DFT results

* CoMnSeO6 (space group #15): r²SCAN+U conduction-band density-of-states effective mass 0.74 mₑ, effective density of states for electrons at T = 300 K 1.6e+19 per cm³, energy separation to the next conduction band of the same spin 0.77 eV, exchange splitting between the conduction band minima of the two spin channels 1.76 eV, effective mass (holes) 3.3 mₑ, density of states effective mass of holes 3.6 mₑ
* Tl2AgSn3S8 (space group #160), 119Sn nuclear gamma resonance (NGR) spectrum: r²SCAN+rVV10 Sn Mössbauer isomer shift with respect to CaSnO3 or SnO2 1.12 mm/s, Sn Mössbauer ΔEQ -0.31 mm/s, tin electric field gradient (Vzz) 3.76 ×10²¹ V/m², EFG asymmetry parameter η at the Sn site 0.03